Calculated properties

bare (0001) β-Si$_3$N$_4$, surface Si atom (bonded to 3 N, and to O of the adsorbate; 0.2 Å below the adsorbate-free surface's top heavy atom) beside reacted HCOOH (split into OH (on Si) and CHO (on N and Si)), adsorbed at a surface density of 0.67 × 10¹⁴ per cm² by HSE06 ΔSCF on r2SCAN+rVV10 geometries (remark: its lab check passed, but had no case like this; the surface is metastable, as it has a lower form; other products may be lower) => Si 2p3/2 core ionization energy (relative to the vacuum level of the surface with no adsorbate, calibrated using one experimental peak) 107.98 eV, binding energy offset of the silicon 2p3/2 photoemission peak from the substrate's own peak 1.17 eV